Bi2CuSbS5 [Cmc21] by r²SCAN => B/G ratio 1.93, longitudinal acoustic velocity 3.08 km s⁻¹, transverse speed of sound 1.70 km s⁻¹, v<sub>m</sub> 1.90 km s⁻¹, Debye temperature (Θ<sub>D</sub>) 197 K, minimum lattice thermal conductivity κ<sub>min</sub> 0.44 W m⁻¹ K⁻¹
Bi(HSeO<sub>3</sub>)(SeO<sub>3</sub>) [Cc] by r²SCAN+rVV10 => B/G ratio 1.44, longitudinal acoustic velocity 3.08 km s⁻¹, transverse speed of sound 1.85 km s⁻¹, v<sub>m</sub> 2.05 km s⁻¹, Debye temperature (Θ<sub>D</sub>) 252 K, minimum lattice thermal conductivity κ<sub>min</sub> 0.65 W m⁻¹ K⁻¹
La<sub>6</sub>MgGa [I4/mmm] by r²SCAN (remark: metallic, and in good metals electrons carry most of the heat) => B/G ratio 1.78, longitudinal acoustic velocity 3.08 km s⁻¹, transverse speed of sound 1.75 km s⁻¹, v<sub>m</sub> 1.94 km s⁻¹, Debye temperature (Θ<sub>D</sub>) 179 K, minimum lattice thermal conductivity κ<sub>min</sub> 0.35 W m⁻¹ K⁻¹
LaOS [Cmce] by r²SCAN => B/G ratio 2.18, longitudinal acoustic velocity 5.32 km s⁻¹, transverse speed of sound 2.84 km s⁻¹, v<sub>m</sub> 3.17 km s⁻¹, Debye temperature (Θ<sub>D</sub>) 350 K, minimum lattice thermal conductivity κ<sub>min</sub> 0.84 W m⁻¹ K⁻¹
AgCuIn<sub>2</sub>S<sub>4</sub> [I-4] by r²SCAN => B/G ratio 3.28, longitudinal acoustic velocity 4.41 km s⁻¹, transverse speed of sound 2.05 km s⁻¹, v<sub>m</sub> 2.31 km s⁻¹, Debye temperature (Θ<sub>D</sub>) 243 K, minimum lattice thermal conductivity κ<sub>min</sub> 0.59 W m⁻¹ K⁻¹
CaB<sub>2</sub>TeO<sub>6</sub> [R-3] by r²SCAN => B/G ratio 2.33, longitudinal acoustic velocity 6.77 km s⁻¹, transverse speed of sound 3.54 km s⁻¹, v<sub>m</sub> 3.96 km s⁻¹, Debye temperature (Θ<sub>D</sub>) 518 K, minimum lattice thermal conductivity κ<sub>min</sub> 1.5 W m⁻¹ K⁻¹
YGaAl [Pnma] by r²SCAN (remark: metallic, and in good metals electrons carry most of the heat) => B/G ratio 1.47, longitudinal acoustic velocity 5.58 km s⁻¹, transverse speed of sound 3.34 km s⁻¹, v<sub>m</sub> 3.69 km s⁻¹, Debye temperature (Θ<sub>D</sub>) 402 K, minimum lattice thermal conductivity κ<sub>min</sub> 0.91 W m⁻¹ K⁻¹
Ba<sub>2</sub>RhN<sub>2</sub> [I4/mmm] by r²SCAN => B/G ratio 2.80, longitudinal acoustic velocity 3.92 km s⁻¹, transverse speed of sound 1.93 km s⁻¹, v<sub>m</sub> 2.17 km s⁻¹, Debye temperature (Θ<sub>D</sub>) 229 K, minimum lattice thermal conductivity κ<sub>min</sub> 0.54 W m⁻¹ K⁻¹
Co<sub>3</sub>Se<sub>4</sub>O<sub>10</sub>Cl<sub>2</sub> [C2/m] by r²SCAN+U => B/G ratio 1.78, longitudinal acoustic velocity 4.24 km s⁻¹, transverse speed of sound 2.40 km s⁻¹, v<sub>m</sub> 2.67 km s⁻¹, Debye temperature (Θ<sub>D</sub>) 323 K, minimum lattice thermal conductivity κ<sub>min</sub> 0.83 W m⁻¹ K⁻¹
Y<sub>2</sub>Ir<sub>4</sub>Ga<sub>3</sub>Sn [P-4m2] by r²SCAN (remark: metallic, and in good metals electrons carry most of the heat) => B/G ratio 4.96, longitudinal acoustic velocity 4.09 km s⁻¹, transverse speed of sound 1.63 km s⁻¹, v<sub>m</sub> 1.85 km s⁻¹, Debye temperature (Θ<sub>D</sub>) 207 K, minimum lattice thermal conductivity κ<sub>min</sub> 0.58 W m⁻¹ K⁻¹
As<sub>2</sub>OS<sub>2</sub> [P-1] by r²SCAN+rVV10 => B/G ratio 1.39, longitudinal acoustic velocity 3.25 km s⁻¹, transverse speed of sound 1.97 km s⁻¹, v<sub>m</sub> 2.17 km s⁻¹, Debye temperature (Θ<sub>D</sub>) 238 K, minimum lattice thermal conductivity κ<sub>min</sub> 0.54 W m⁻¹ K⁻¹
Mg<sub>2</sub>ZrSn [P4/mmm] by r²SCAN (remark: metallic, and in good metals electrons carry most of the heat) => B/G ratio 1.39, longitudinal acoustic velocity 5.34 km s⁻¹, transverse speed of sound 3.24 km s⁻¹, v<sub>m</sub> 3.58 km s⁻¹, Debye temperature (Θ<sub>D</sub>) 385 K, minimum lattice thermal conductivity κ<sub>min</sub> 0.86 W m⁻¹ K⁻¹
Ca4HoO(BO3)3 [Cm] by r²SCAN => B/G ratio 2.45, longitudinal acoustic velocity 6.65 km s⁻¹, transverse speed of sound 3.42 km s⁻¹, v<sub>m</sub> 3.83 km s⁻¹, Debye temperature (Θ<sub>D</sub>) 494 K, minimum lattice thermal conductivity κ<sub>min</sub> 1.4 W m⁻¹ K⁻¹
LiPF<sub>6</sub> [R-3] by r²SCAN => B/G ratio 1.07, longitudinal acoustic velocity 4.27 km s⁻¹, transverse speed of sound 2.75 km s⁻¹, v<sub>m</sub> 3.02 km s⁻¹, Debye temperature (Θ<sub>D</sub>) 409 K, minimum lattice thermal conductivity κ<sub>min</sub> 1.1 W m⁻¹ K⁻¹
ordered Mg<sub>0.75</sub>Cd<sub>0.25</sub>O [Pmmm] by r²SCAN => B/G ratio 1.63, longitudinal acoustic velocity 7.64 km s⁻¹, transverse speed of sound 4.44 km s⁻¹, v<sub>m</sub> 4.92 km s⁻¹, Debye temperature (Θ<sub>D</sub>) 672 K, minimum lattice thermal conductivity κ<sub>min</sub> 1.9 W m⁻¹ K⁻¹
Mg2Al2S5 [P-3m1] by r²SCAN+rVV10 => B/G ratio 1.75, longitudinal acoustic velocity 5.80 km s⁻¹, transverse speed of sound 3.30 km s⁻¹, v<sub>m</sub> 3.67 km s⁻¹, Debye temperature (Θ<sub>D</sub>) 404 K, minimum lattice thermal conductivity κ<sub>min</sub> 0.94 W m⁻¹ K⁻¹
YNi<sub>4</sub>B<sub>2</sub> [P4<sub>2</sub>/mnm] by r²SCAN (remark: metallic, and in good metals electrons carry most of the heat) => B/G ratio 2.04, longitudinal acoustic velocity 6.69 km s⁻¹, transverse speed of sound 3.64 km s⁻¹, v<sub>m</sub> 4.06 km s⁻¹, Debye temperature (Θ<sub>D</sub>) 545 K, minimum lattice thermal conductivity κ<sub>min</sub> 1.6 W m⁻¹ K⁻¹
ScSb<sub>3</sub>S<sub>6</sub> [P2<sub>1</sub>/m] by r²SCAN+rVV10 => B/G ratio 1.87, longitudinal acoustic velocity 3.75 km s⁻¹, transverse speed of sound 2.09 km s⁻¹, v<sub>m</sub> 2.33 km s⁻¹, Debye temperature (Θ<sub>D</sub>) 243 K, minimum lattice thermal conductivity κ<sub>min</sub> 0.54 W m⁻¹ K⁻¹
BaAgCuS<sub>2</sub> [Cmme] by r²SCAN => B/G ratio 3.30, longitudinal acoustic velocity 3.73 km s⁻¹, transverse speed of sound 1.73 km s⁻¹, v<sub>m</sub> 1.95 km s⁻¹, Debye temperature (Θ<sub>D</sub>) 207 K, minimum lattice thermal conductivity κ<sub>min</sub> 0.51 W m⁻¹ K⁻¹
CuMnCrSe4 [Imma] by r²SCAN (remark: metallic, and in good metals electrons carry most of the heat) => B/G ratio 2.51, longitudinal acoustic velocity 4.49 km s⁻¹, transverse speed of sound 2.29 km s⁻¹, v<sub>m</sub> 2.57 km s⁻¹, Debye temperature (Θ<sub>D</sub>) 281 K, minimum lattice thermal conductivity κ<sub>min</sub> 0.68 W m⁻¹ K⁻¹
Ca<sub>2</sub>RhPtGe<sub>4</sub> [Amm2] by r²SCAN (remark: metallic, and in good metals electrons carry most of the heat) => B/G ratio 2.30, longitudinal acoustic velocity 4.00 km s⁻¹, transverse speed of sound 2.09 km s⁻¹, v<sub>m</sub> 2.34 km s⁻¹, Debye temperature (Θ<sub>D</sub>) 261 K, minimum lattice thermal conductivity κ<sub>min</sub> 0.64 W m⁻¹ K⁻¹
La3Ga5GeO14 [P321] by r²SCAN => B/G ratio 2.90, longitudinal acoustic velocity 6.02 km s⁻¹, transverse speed of sound 2.92 km s⁻¹, v<sub>m</sub> 3.28 km s⁻¹, Debye temperature (Θ<sub>D</sub>) 417 K, minimum lattice thermal conductivity κ<sub>min</sub> 1.2 W m⁻¹ K⁻¹
HfTaPt<sub>4</sub> [C2/m] by r²SCAN (remark: metallic, and in good metals electrons carry most of the heat) => B/G ratio 2.83, longitudinal acoustic velocity 4.27 km s⁻¹, transverse speed of sound 2.09 km s⁻¹, v<sub>m</sub> 2.35 km s⁻¹, Debye temperature (Θ<sub>D</sub>) 274 K, minimum lattice thermal conductivity κ<sub>min</sub> 0.72 W m⁻¹ K⁻¹
ScAgBi<sub>2</sub> [P4/nmm] by r²SCAN+rVV10 (remark: metallic, and in good metals electrons carry most of the heat) => B/G ratio 3.03, longitudinal acoustic velocity 3.20 km s⁻¹, transverse speed of sound 1.53 km s⁻¹, v<sub>m</sub> 1.72 km s⁻¹, Debye temperature (Θ<sub>D</sub>) 177 K, minimum lattice thermal conductivity κ<sub>min</sub> 0.42 W m⁻¹ K⁻¹